Simulation summary

Compound & Symmetry & Method & CIE L* & Color coordinate a* & b* value & Chroma in the CIE L*a*b* colour space \\
\hline
Sc2IrSn & P4/mmm & r2SCAN & 77 & 0.00 & -1 & 1 \\
AuC2Cr4Ga & P-6m2 & r2SCAN & 77 & 2 & 6 & 7 \\